First-principles data

Compound; Symmetry; System; Method; Remark; Result
Ba-doped m-Hf0.5Zr0.5O2 (P21/c), 9.38 cat% Ba, with 4.69% compensating O vacancies; -; stress-free, one quasi-random Zr15Hf14Ba3O61 cell; PBEsol; -; "mean static dielectric constant at fixed strain 20.8; lowest principal low-frequency permittivity at constant strain, electronic plus ionic 17.5; intermediate principal component of the static permittivity tensor (clamped) 22.0; largest principal static dielectric constant at fixed strain 22.8"
non-crystalline InGaZnO4 formed by cooling at 270 kelvin per picosecond; -; "Ga atom (neighbours O at 1.83, 1.85 and 1.86 Å; H at 1.64 Å; nearest metal Zn at 2.83 Å; 1.64 Å from the defect) at an O vacancy holding two H (charge 0; as two H on metals; the missing O was bonded to 2 In, 1 Ga and 1 Zn; nearest metals Ga at 1.8 Å, In at 2.2 Å, In at 2.3 Å, Zn at 2.3 Å and In at 3.6 Å)"; r2SCAN; "such values missed their lab check; a learned potential made the glass"; "gallium-71 quadrupolar coupling C_Q 14.5 MHz; asymmetry ηQ of the quadrupole coupling tensor 0.64"
amorphous multicomponent oxide with In, Ga and Zn cations in a mole ratio of 1:3:2; -; "O atom (bonded to 2 Ga and 1 Zn; to 1 In, 2 Ga and 1 Zn without the defect; 2.63 Å from the defect) at an O vacancy holding one H (charge -1; as H on metal; the missing O was bonded to 2 In, 1 Ga and 1 Zn; nearest metals Ga at 1.8 Å, In at 1.9 Å, Zn at 2.6 Å, In at 3.0 Å and Ga at 3.6 Å)"; r2SCAN; "such values missed their lab check; a learned potential made the glass; it may ionize in a larger cell; metals trap two of the electrons, and in HSE06 such forms are almost never as stable as charge +1"; "¹⁷O quadrupolar coupling constant C_Q 2.48 MHz; asymmetry ηQ of the quadrupole coupling tensor 0.38"
NH2NH on Br-precovered Mo(110) (5.3 Br/nm²); -; 1.12 nm² cell; rev-vdW-DF2; the layer rearranges into a higher form than its reference, and a lower one may exist; "shortest adsorbate-to-substrate N–Mo bond distance 2.14 Å; N–H bond length in the adsorbate 1.03 Å; d_N–N of the adsorbed species 1.46 Å"
amorphous Al2O3 with 7.2 F per nm²; -; ligand transfer F* + AlH(CH3)2 → H* + AlF(CH3)2, which hands H to a top Al atom (originally bonded to 2 O and 2 F), 1.11 nm² cell; r2SCAN+rVV10; "this method missed its lab check on barriers; no saddle was found; one patch of a glass that a learned potential made; the barrier may be largely the molecule's release from another site; the surface is metastable, as it has a lower form"; ΔE‡ relative to the adsorbed state 1.73 eV
AlCl2I adsorbed on Al/Rh-terminated RhAl(110); -; -; RPBE//rev-vdW-DF2; "the same calculation in rev-vdW-DF2 missed its lab check on binding energies; a pose with a barely broken bond is lower; some starts fell apart, so it may be short-lived"; "harmonic-oscillator adsorption free energy at 10 Pa, 200 °C 0.04 eV; harmonic-oscillator adsorption free energy at 10 Pa, 300 °C 0.30 eV; harmonic-oscillator adsorption free energy at 10 Pa, 400 °C 0.55 eV"
amorphous SiO2 with 4.1 OH per nm²; -; "reaction O-H* + (O)2AlEt* → (O)3Al* + C2H6 (later ligand exchange; following O-H* + AlEt3 → O-AlEt2* + C2H6 and then O-H* + O-AlEt2* → (O)2AlEt* + C2H6; the grafted Al is bonded to two O of the surface), 1.45 nm² cell"; transition-state theory on rev-vdW-DF2//r2SCAN+rVV10; "r2SCAN+rVV10 missed its lab check on barriers; may be largely strain; one patch of a glass that a learned potential made"; "log₁₀ of the first-order rate constant for barrier crossing at 100 °C, in s⁻¹ -4.8; log₁₀ of the first-order rate constant for barrier crossing at 200 °C, in s⁻¹ -1.2; log₁₀ of the first-order rate constant for barrier crossing at 300 °C, in s⁻¹ 1.2; log₁₀ of the first-order rate constant for barrier crossing at 400 °C, in s⁻¹ 2.9"
bare W(110) surface versus an amorphous Si3N4 surface with 4.3 NH2 per nm² and 4.3 NH per nm²; -; "initial uptake of MoF6 after the inhibitor 3-hexyne (100 Pa; a layer with a one-molecule gap in each cell wherever it stays), precursor at 10 Pa"; transition-state theory on rev-vdW-DF2//r2SCAN+rVV10 (no better than guessing on published processes); "this method missed its lab check on sticking probabilities; first steps on ideal surfaces, not a film's selectivity; one patch of a glass that a learned potential made; the slab has a lower form; this approach missed its lab check on selectivity; uptake on W(110) may be too high"; "log10 of the ratio of the uptake rate on W(110) to that on Si3N4 at 250 °C 2.2; log10 of the ratio of the uptake rate on W(110) to that on Si3N4 at 400 °C 2.9; log10 of the ratio of the uptake rate on W(110) to that on Si3N4 at 550 °C 3.3"
Si(111), with one Cl on each top Si atom, after replacing 2.6 Cl per nm² by F; -; 1.15 nm² cell; r2SCAN+rVV10; this method missed its lab check on level shifts; change in vacuum level on surface modification, aligned to the potential in the slab interior 0.21 eV
interstitial Cu in amorphous TiO2; -; charge +1, mean over cells; r2SCAN+rVV10 on r2SCAN geometries; "not checked against measurements; a learned potential made the glass"; barrier for 10 Å migration out of its deepest site 1.14 eV
cubic SrTiO3; Pm-3m; interstitial Al; DD-RSH-CAM + a hydrogenic model with r2SCAN's band mass; "a lower state may be missing; this method missed its lab check"; "(3+/2+) CTL above the VBM 4.27 eV; (3+/2+) CTL below the CBM 0.00 eV; (2+/+) CTL above the VBM 4.27 eV; (2+/+) CTL below the CBM 0.00 eV; (+/0) CTL above the VBM 4.27 eV; (+/0) CTL below the CBM 0.00 eV"
a-MoO3 surface (4.1 OH nm⁻²) representing the native oxide of molybdenum; -; "tetrakis(dimethylamido)hafnium adsorbed on a full inhibitor layer of acetic acid (bound by AcOH + OH* → C2H3O2* + H2O; 4.1 per nm²), 1.46 nm² cell, gas at 10 Pa"; transition-state theory on rev-vdW-DF2//r2SCAN+rVV10; "not checked against measurements; a structure isn't fully relaxed; includes a rearrangement of the surface; one patch of a glass that a learned potential made; the reference layer relaxed to a lower form; with estimated vibrations"; log₁₀ of the equilibrium fractional surface coverage of the undissociated molecule at 250 °C, reactions excluded -6.7
scandium silicide ScSi; Cmcm; (130)-oriented surface, outer planes as cut: Si/Sc/Sc/Si at depths of 0.0/0.4/0.8/1.2 Å, axes: 4.0 × 9.9 × 3.7 Å; rev-vdW-DF2; not checked against measurements; work function Φ 4.2 eV
Si0.5Ge0.5(100)-(2×1), with one H on each dimer atom, after replacing 1.6 H per nm² by I; -; 1.23 nm² cell; r2SCAN+rVV10; "from a provisional projection; one random arrangement of the alloy"; "mean ICOHP of the intact back bonds to Ge, Si before the modification (surface Ge bonded to 1 I of the added atoms) -5.13 eV; mean ICOHP of the intact back bonds to Ge, Si after the modification (surface Ge bonded to 1 I of the added atoms) -5.07 eV"
cubic zinc-blende GaN with Ge substituted on 6.25% of the cation sites and 2.08% of the cation sites left vacant for charge compensation; -; stress-free, one quasi-random Ga44Ge3N48 cell; PBEsol; not checked against measurements; lattice constant a 4.495 Å
NbAu2; P6/mmm; -; r2SCAN + SOC + Boltzmann transport; "the same calculation in r2SCAN missed its lab check; the phonons aren't converged; the lattice has imaginary phonons at 295 K in one or more functionals"; "phonon-limited electrical resistivity along a at 373 K 36.0 uOhm cm; phonon-limited electrical resistivity along c at 373 K 22.9 uOhm cm; average electrical resistivity over crystal directions at 373 K, phonon scattering only 30.2 uOhm cm"
Σ3 (112)[1-10] symmetric tilt grain boundary in rock-salt MgO; -; -; r2SCAN; not checked against measurements; "γGB 2.216 J/m2; grain boundary excess volume per unit area 0.71 Å"
amorphous HfO2 with 6.7 OH per nm²; -; "reaction O-H* + Hf(NMe2)4 → O-Hf(NMe2)3* + HNMe2 (Hf(NMe2)4 = tetrakis(dimethylamido)hafnium) at a full inhibitor layer of 3-hexyne (bound by hexyne + H* → C6H11*; 2.5 per nm²), less one molecule per cell,, 1.19 nm² cell, gas at 10 Pa"; transition-state theory on r2SCAN+rVV10; "not checked against measurements; one patch of a glass that a learned potential made; with estimated vibrations"; "Arrhenius activation energy for reaction from the adsorbed state (250 °C) 0.18 eV; log10 A (s⁻¹), reaction from the adsorbed state, 250 °C 8.1; common logarithm of the forward reaction rate coefficient (per second, from the adsorbed state) at 250 °C 6.4; base-10 logarithm of the reverse rate coefficient in s⁻¹ at 250 °C 5.2; log10 of the reaction probability per surface collision at 250 °C -3.9"
gaseous PH2(SiMe3); -; name: (trimethylsilyl)phosphine; ωB97X-D3(BJ); -; ZPE 3.527 eV
single Co adatom on Pd(1 ML, pseudomorphic)/Ru(0001); -; -; transition-state theory on r2SCAN+rVV10; "not checked against measurements; the added element's arrangement is assumed; only a scale, as the barrier is under 3 kT"; "k_hop per path along the easiest direction (T = 25 °C) 1.7e+11 s⁻¹; k_hop per path along the easiest direction (T = 100 °C) 2.8e+11 s⁻¹; k_hop per path along the easiest direction (T = 250 °C) 5e+11 s⁻¹; k_hop per path along the easiest direction (T = 400 °C) 6.8e+11 s⁻¹"
MoF5⁺ + NH2 + 2e⁻ channel in electron ionization of gas-phase MoF5(NH2); -; -; ωB97M-V//ωB97X-D3(BJ); not checked against measurements; minimum energy thermochemically required for the reaction at 0 K 12.24 eV
SiH3Br adsorbed on Si-terminated ZrSi2(021) (axes c < a < b); -; -; rev-vdW-DF2; this method missed its lab check on binding energies; "harmonic-oscillator adsorption free energy at 10 Pa, 200 °C 0.66 eV; harmonic-oscillator adsorption free energy at 10 Pa, 300 °C 0.90 eV; harmonic-oscillator adsorption free energy at 10 Pa, 400 °C 1.13 eV"
gaseous HfCpF2; -; name: (cyclopentadienyl)difluorohafnium; ωB97M-V//ωB97X-D3(BJ); -; "Hf 5d AO contribution to the excess-electron MO (optimized anion) 48 %; Hf 6s AO contribution to the excess-electron MO (optimized anion) 39 %; C 2p AO contribution to the excess-electron MO (optimized anion) 7 %; excess-electron MO fraction outside the free atoms' occupied AO shells (optimized anion) 6 %; excess-electron orbital RMS radius (optimised anion) 2.2 Å"
indium zinc oxide (amorphous, 1 In per 3 Zn); -; "Zn atom (bonded to 4 O; 2.59 Å from the defect) at interstitial H (charge -1; as a hydroxyl; nearest metals In at 2.3 Å, Zn at 2.4 Å, Zn at 2.6 Å, In at 2.7 Å and Zn at 2.7 Å)"; r2SCAN; "not checked against measurements; a learned potential made the glass; it may ionize in a larger cell; metals trap two of the electrons, and in HSE06 such forms are almost never as stable as charge +1; without the cell's charged background, about 0.2 eV higher per unit of positive charge; with the core hole its sign may differ"; "Zn 1s binding energy shift in the initial-state approximation, relative to the Zn mean in the pristine film 0.25 eV; Zn 1s binding energy shift without final-state effects, relative to the same atom in the absence of the defect 0.16 eV"
interstitial H in amorphous Ga-Zn oxide (Ga:Zn = 1:1); -; mean over samples; DD-PBE0 + transition-state theory with r2SCAN prefactors; "a learned potential made the glass; the activation energy is too high, to judge by measurements"; Arrhenius Ea of defect diffusivity D, charge +1, 100–400 °C 1.24 eV
isolated slab with 8 metal-atom layers built from bulk ferroelectric Pca21 Hf0.5Zr0.5O2 in the (011) orientation; -; polar axis c, Hf and Zr in alternate planes, with 1 × (O replaced by 2 F) on each face per 37 Å² cell, faces named by its polarization as cut; LDA on r2SCAN+rVV10 geometries; "not checked against measurements; the film left that phase as it relaxed, and what it became depends on the search"; "slab excess energy over the bulk crystal and isolated HF and H2O at 0 K, divided by the combined area of both faces 0.557 J/m2; energy with respect to the bulk monoclinic (P21/c) phase and isolated HF and H2O molecules at 0 K 206.1 meV per cation; vacuum level of the positively polarized surface relative to the negatively polarized surface -0.04 eV"
4H-SiC; -; vacancy-mediated Ge diffusion on the Si sublattice, path: the lowest for long-range travel within one plane, charge -2; r2SCAN; "the pair may not be bound; not checked against measurements"; diffusion barrier 3.09 eV
rutile cell of 8 TiO2 formula units with 2 Ti replaced with Al and 1 O atom removed; -; lowest arrangement found, (001) film at -1% biaxial strain, space group Cm; HSE06 on r2SCAN+rVV10 geometries; not checked against measurements; calculated bandgap 3.8 eV
SiH(OH)2-NHSiH3 + H3O⁺ acid hydrolysis reaction in water (Si–N cleavage, silicon nitride cluster model); -; 3 further explicit waters, etchant at 1 mol/L, associative path; ωB97M-V/SMD//B3LYP-D4; this method missed its lab check; "Eel(reactant complex) − Eel(separated reactants) -48.1 kJ/mol; E_elec rel. to isolated reactants (INT, adduct) -61.5 kJ/mol; electronic energy of TS2 (Si-N bond cleavage and H transfer) relative to the separated reactants -27.7 kJ/mol; ΔE_elec of the product complex vs. separated reactants -103.4 kJ/mol"
a 5-atom Cu cluster on monolayer 1T-SnS2; -; unreacted with the surface; rev-vdW-DF2; "the same calculation in r2SCAN+rVV10 missed its lab check; rests on an intact structure that is metastable against reacting with the surface; the flat form may be barely stable, or a saddle; the flat form isn't level"; energy of the heaped or upright form less the flat-lying form -0.38 eV
the gas-phase oxidative addition W(CO)5 + NH3 → WH(NH2)(CO)5; -; -; PBE0-D3(BJ)//ωB97X-D3(BJ); the same calculation in ωB97M-V missed its lab check on transition metals' reaction enthalpies; ΔH of reaction at 298 K 15.5 kJ/mol
gaseous SeEtCl⁺; -; doublet, cation of: chloro(ethyl)selenium; ωB97X-D3(BJ); -; ZPE 1.839 eV